* RhAsTe (P213, cubic): DFT-r2SCAN E_f -0.56 eV per atom
* SrAuAs (I41md, tetragonal), (110) slab, thickness t = 6.2 Å: DFT-PBEsol ionization potential 3.75 eV
* Bi3SbSeTe5 (R3m, rhombohedral), As at the Se position, 1/4 substitution: HSE06+D3(BJ) ΔE_sub 1.18 eV
* CdHg5STe5 (Cm, monoclinic), neutral vacancy on the Hg sublattice (site 4 of 5), relative to the pure elements, supercell of 36 atoms: DFT (LDA) (remark: doubtful: it includes the strain energy of another functional's geometry) formation enthalpy 1.83 eV